formula & space group & case & theory & remark & result \\
\hline
amorphous WO3 with 4.1 OH per nm² (a model of tungsten's native oxide) & - & reaction O-H* + SiMe2(NMe2)2 → O-SiMe2(NMe2)* + HNMe2 (with further changes of bonds; SiMe2(NMe2)2 = bis(dimethylamino)dimethylsilane), 1.46 nm² cell, gas at 10 Pa & transition-state theory on rev-vdW-DF2//r2SCAN+rVV10 & this method missed its lab check on sticking probabilities; a lower path may exist; one patch of a glass that a learned potential made; other bonds change too; the saddle may be that of another motion & log10 of the net rate per site in s⁻¹ at 150 °C, ignoring competing reactions 4.3; log10 of the net rate per site in s⁻¹ at 250 °C, ignoring competing reactions 4.3; log10 of the net rate per site in s⁻¹ at 350 °C, ignoring competing reactions 4.2; log10 of the net rate per site in s⁻¹ at 450 °C, ignoring competing reactions 3.8 \\
free pair of neutral phosphorus and yttrium atoms & - & lowest-energy state found, separate α and β spatial orbitals & scalar-relativistic Hartree-Fock & unlike r2SCAN's & N↑ − N↓ at 1.8 Å separation 2 \\
InGaZnO4 & P2/m & Ag on Ga's site, with its cations ordered, in its lowest form at each charge & hybrid DFT (HSE06) & the supercell may bias an open shell's anisotropy; not checked against measurements & min eig(Pij), elastic dipole tensor, q = +1, EF − E_VBM = 0 (positive for expansion) 6.6 eV; median eigenvalue of Pij for q = +1 and EF = Ev (positive = lattice expansion) 10.1 eV; highest principal component of the elastic dipole tensor, P_max (charge state +1, Fermi level at the valence band maximum, positive for expansion of the host) 11.8 eV \\
parallel-stacked PtSe₂ (top)/HfSe₂ (bottom) bilayer in the AbC AbC configuration & - & stacking notation starts at the bottom, capitals mark anions, common in-plane lattice imposed on the layers & optB86b-vdW & not checked against measurements; sensitive to the choice of valence shells & interlayer distance between facing atomic planes 2.911 Å \\
Ca and Zr co-doped wurtzite AlN (16.7% and 16.7% of cation sites, respectively) & - & (0001) growth plane, +2% biaxial strain, disorder represented by a single quasi-random Al₃₂Ca₈Zr₈N₄₈ supercell & r2SCAN+rVV10 & - & effective coordination number of aluminum 3.8; mean bond length around Al 1.925 Å; effective coordination number of calcium 4.2; mean bond length around Ca 2.305 Å; effective coordination number of zirconium 4.0; mean bond length around Zr 2.082 Å \\
the reaction NHNH* → 2 NH* on Mo(111) & - & - & RPBE//rev-vdW-DF2 & not checked against measurements & reaction energy E_rxn, non-interacting separate adsorbates -1.69 eV \\
monoclinic ZrO₂ & - & substitutional Mo on the Zr site, μ_tot(q = 0) = 2 μB, μ_tot(q = -1) = 3 μB & HISS & from an extrapolated curve; such barriers missed their lab check, and real ones can be far lower & classical barrier for electron capture at charge state 0 (configuration-coordinate diagram) 0.02 eV \\
non-crystalline In-Zn oxide of metal composition In:Zn = 1:5 & - & O atom (bonded to 2 In and 2 Zn at 1.96 to 2.30 Å), non-defective cell, melt-quench realization 2 & LAK on r2SCAN geometries & such values missed their lab check; a learned potential made the glass & C_Q (e²qQ/h) of ¹⁷O 1.59 MHz \\
S substituting for Ir at the metastable form of the coincidence interface of IrAl(110) with O-terminated α-quartz SiO2(0001) & - & Γ = 1/1.27 atoms/nm², 10:6 interface supercell, twisted by 0°, SiO₂ lattice strained 1.4% and -0.6% & RPBE & the same calculation in r2SCAN missed its lab check; an idealized interface, with no sites tried inside the SiO2; the partner has distorted; the clean interface may be only metastable; the fracture surfaces are metastable; a lower, rearranged form isn't counted; the conductor would break within itself first; the bare oxygen-rich face may have a lower form & Δ(2γ_int) per solute atom in the Rice-Wang model, solute on the IrAl fracture surface (negative = embrittling) -1.03 eV \\
bare AlN(10-10) & - & surface Al atom (bonded to 3 N, and to O of the adsorbate; 0.1 Å above the adsorbate-free surface's top heavy atom; one of 2 alike) beside reacted H2O2 (split into O2 (on Al) and 2 × H (on N)), coverage 1.08 per nm² & PBEsol ΔSCF on r2SCAN+rVV10 geometries & its lab check passed, but had no case like this; its calibration, in a metal, may not carry over; other products may be lower & Al 2p3/2 BE (vs. E_vac of the adsorbate-free surface, one-point calibration to experiment) 77.72 eV \\
SiC & P6₃mc & 1/3[1-100](0001) slip, polytype 6H, slip plane belonging to the glide set & PBEsol on r2SCAN geometries & not checked against measurements & γus (normal relaxation only) 2969 mJ/m²; generalized stacking fault energy (GSFE) at the end of the slip path, relaxed only normal to the fault plane 3.0 mJ/m² \\
surface reaction OBO_ads → BO_ads + O_ads on single-crystal Ru(10-15) & - & - & RPBE//rev-vdW-DF2 & not checked against measurements & reaction energy E_rxn, non-interacting separate adsorbates -0.29 eV \\